r2SCAN+rVV10 run on In2TeS5 (Pnma) finished: formation energy = -0.4 eV per atom
r2SCAN meta-GGA run on tetragonal K4TeO5 (I4, no. 79) finished: energy separation to the next conduction band at the CBM = 3.63 eV, minimum VB1–VB2 splitting over states near the VBM = 0.66 eV, abs(E_v↑ − E_v↓) = 0.00 eV, VB1–VB2 splitting at the VBM = 0.68 eV
r2SCAN+U run on triclinic Mn7FeO16(NO2) (P1, no. 1) finished: ρ = 4.44 g cm⁻³, energy relative to competing phases = 23 meV atom⁻¹
DFT (PBEsol) run on tetragonal WMo2Tc3Al (P4/mmm, no. 123) finished: calculated electronic band gap = 0.0 eV
r2SCAN+U run on monoclinic TiV2O6 (C2/m, no. 12) finished: bulk modulus B = 178 GPa
G0W0 with spin-orbit coupling run on orthorhombic Sr2Ga2O5 (Pbca, no. 61) finished: calculated electronic band gap = 5.7 eV
r2SCAN, for the best-conducting or the mean polarisation run on hexagonal Ca5Ir3O12 (P-62m, no. 189) finished: ħω at interband Im ε = 1 (best-conducting or mean polarization) = 1.00 eV
r2SCAN+U run on tetragonal MgNiO2 (I41/amd, no. 141), temperature: 300 finished: four-phonon contribution to the total scattering rate of heat-carrying phonons at 300 K (BTE, r2SCAN+U) = 6.0 %, phonon mean free path at 50% cumulative lattice thermal conductivity at 300 K (BTE, r2SCAN+U) = 416.3 nm, gain in phonon thermal conductivity at 300 K with a single isotope per element (r2SCAN with a Hubbard U) = 2.8 %
r2SCAN meta-GGA run on rhombohedral Y2MnCo3 (R-3m, no. 166) finished: formation energy = -0.1 eV per atom
r2SCAN meta-GGA run on hexagonal DyZnGa (P63mc, no. 186) finished: electron-phonon resistivity at 300 K = 20 micro-ohm cm
HSE06+D3 run on CuC2H6SeCl (P21/c) finished: calculated minimum direct energy gap = 4.24 eV, calculated SOC-corrected band gap = 4.21 eV, ρ = 2.69 g cm⁻³, energy relative to competing phases = 63 meV atom⁻¹
r2SCAN meta-GGA run on monoclinic GeSi11C12 (Pm, no. 6) finished: ρ = 3.48 g cm⁻³, energy relative to competing phases = 38 meV atom⁻¹, cohesive energy = 6.34 eV per atom
the Boltzmann equation for a metal (on r2SCAN's electron-phonon coupling, with PBEsol's spin-orbit correction) run on trigonal HfTaN (P3m1, no. 156), spin-orbit: if heavy finished: phonon-limited electrical resistivity at 300 K (r2SCAN, including any spin-orbit correction) = 21.55 micro-ohm cm, phonon-limited resistivity at 300 K along the most conductive direction (r2SCAN, with any spin-orbit correction) = 15.53 micro-ohm cm, resistivity along the most resistive direction divided by that along the least resistive (r²SCAN, any spin-orbit correction included) = 1.72, electronic mean free path ℓ at T = 300 K from r²SCAN, with any spin–orbit coupling correction included = 13.9 nm, τ_Drude(300 K) = 20.2 fs, 300 K resistivity of 8-nm-wide square nanowires from r2SCAN, corrected for spin-orbit interaction where applicable = 42.2 micro-ohm cm
HSE06 hybrid DFT run on zinc blende BeTe finished: N_v*K* (electrons, HSE06) = 4.5, effective mass m* of electrons along the axis of smallest mass from the HSE06 hybrid functional = 0.37 m_e, HSE06 electron effective mass along the heaviest direction = 0.37 m_e, HSE06 minimum direct CB1–CB2 splitting near the CBM = 0.68 eV, assured n-type complexity factor calculated with the HSE06 hybrid functional = 4.5, assured m*_DOS,e (HSE06) = 1.01 m_e
r2SCAN meta-GGA run on alpha-ZrNCl (Pmmn) finished: ρ = 3.79 g cm⁻³, energy relative to competing phases = 40 meV atom⁻¹, cohesive energy = 5.99 eV per atom
r2SCAN meta-GGA run on rhombohedral La4Sn3GeO14 (R-3m, no. 166) finished: shear modulus μ = 86 GPa, Young's modulus = 223 GPa
HSE06 hybrid DFT run on orthorhombic BaAu2SiSe4 (I222, no. 23) finished: calculated minimum direct energy gap = 1.55 eV
r2SCAN meta-GGA run on cubic Lu2Co3Ni (P4332, no. 212) finished: maximum local moment m_max = 1.45 μB, μ_0M = 0.47 T, magnitude of the spin polarisation of the Fermi-level density of states = 34 %, energy change from FM to the most stable non-FM ordering = 40.4 meV per magnetic atom
r2SCAN meta-GGA run on tetragonal CsRbPbSi (I41/a, no. 88) finished: shear modulus μ = 7 GPa, Young's modulus = 18 GPa
G₀W₀@r2SCAN run on 2H-SiC finished: calculated lowest direct G₀W₀ quasiparticle gap including SOC = 5.41 eV, lowest direct bandgap relative to the fundamental bandgap (one-shot GW with spin-orbit interaction) = 1.89 eV
r2SCAN+rVV10 run on tetragonal InSn2Cl5(100) (I4/mcm, no. 140) finished: surface energy σ = 0.2 J m-2
r2SCAN+U run on tetragonal NaPb2Mg2V3O12 (I41/acd, no. 142) finished: shear modulus μ = 48 GPa, Young's modulus = 124 GPa
Boltzmann equation in PET-OMat, on a structure that the potential relaxed and DFT didn't run on delafossite CuInO2 (R-3m, no. 166), temperature: 300, grain: 50 finished: κ_C/(κ_P + κ_C) at 300 K (phonon BTE, ML potential) = 0.62 %, proportion of heat-carrying phonon scattering due to 4-phonon interactions at 300 K (Peierls-Boltzmann equation, machine-learning force field) = 9.5 %, MFP below which phonons contribute 50% of κ_lat at 300 K (ML potential, BTE) = 71.6 nm, lattice contribution to the a-axis thermal conductivity at 300 K (MLFF + BTE) = 13.65 W m⁻¹ K⁻¹, BTE-calculated LTC along the b axis at 300 K using a machine-learning force field (MLFF) = 13.65 W m⁻¹ K⁻¹, c-axis lattice thermal conductivity at 300 K from the Boltzmann transport equation with a machine-learned potential = 26.59 W m⁻¹ K⁻¹
Ziman's formula (on r2SCAN's electron-phonon coupling, with PBEsol's spin-orbit correction) run on rhombohedral RbY4BiTe4 (R3m, no. 160), spin-orbit: if heavy finished: temperature coefficient of the phonon-limited resistivity at 300 K (r2SCAN, with any spin-orbit correction) = 0.346 % per K